Computed values

1. Mn-doped monoclinic HfO2 (P21/c) with Mn on 3.12% of cation sites and charge-compensating vacancies on 1.56% of O sites, stress-free, Hf31MnO63 SQS supercell, one configuration: r2SCAN direction-averaged clamped-strain static permittivity 17.5, lowest principal static κ at fixed strain 14.7, intermediate principal value of the clamped static dielectric tensor 18.2, largest eigenvalue of the static dielectric tensor at fixed strain 19.5
2. gaseous tris(cyclopentadienyl)scandium (ScCp3), C atom (bonded to H, 2 C and Sc; one of 15 alike), isolated molecule: r²SCAN on r²SCAN+rVV10 geometries Bader effective charge of carbon in the ground state -0.18 e, C Bader charge (core-hole state, incl. hole charge) -1.26 e, initial-state C 1s CLS range over like atoms (max − min) 0.12 eV
3. gaseous CCl2Br2, name: dibromodichloromethane: CCSD(T)//ωB97X-D3(BJ) (remark: not checked against measurements) vertical EA 0.31 eV, adiabatic electron affinity EA_ad 1.42 eV
4. surface reaction AlH3_ads → AlH2_ads + H_ads on Al3Sc(111), Al/Sc termination: r²SCAN+rVV10//rev-vdW-DF2 (remark: the same calculation in rev-vdW-DF2 missed its lab check) ETS − EIS, with the adsorbed reactant as initial state 0.00 eV, transition-state energy relative to the gas-phase reactant -2.12 eV